beta-AgAlO2, +1% (001) biaxial strain, out-of-plane dimension fixed by r²SCAN → median energy of optical transitions 8.288 eV, strain energy Es 1.675 meV per atom, average in-plane stress (σxx + σyy)/2 (tensile > 0) 2.494 GPa
NbMoRuCo in F-43m, No. 216 by PBEsol+DMFT → calculated energy band gap 0.00 eV
Cu3Li in Pm-3m by optB86b-vdW → Poisson's ratio (Voigt–Reuss–Hill average) 0.326, polycrystalline longitudinal sound velocity 4.660 km s⁻¹, aggregate shear-wave velocity VS 2.368 km s⁻¹, Debye temperature from elastic constants 347.2 K
Y4SnAsS2 in P2/m, No. 10 by r²SCAN → heat of formation -1.81 eV/atom
Ti2Co in I4/mmm, No. 139, ε = +2.4% along [110], all other strain components zero by HSE → total magnetic moment per atom 0.16 μB/atom
Ga2Te5 in I4/m, +2% uniaxial strain along [100] by GGA-PBEsol (remark: doubtful) → electron effective mass m* 0.16 m0
V2Co3Ni3 in Pmmm, No. 47 by PET-OMat-S (machine-learned potential) → lowest q = 0 optical phonon frequency ν_opt (minus sign if imaginary) 153.6 cm^-1
CuAlSSe in P1, No. 1, P1 ordering, 58% unlike pairs by GGA-PBEsol (remark: doubtful: it relaxed to a cell whose proportions differ from the given one's by over 8%) → volume per atom 19.6 Å3/atom